First-principles data

Formula	Symmetry	Functional	Electronic permittivity by r2SCAN
Ag2Cs3LiTe3	P3m1	r2SCAN	5.51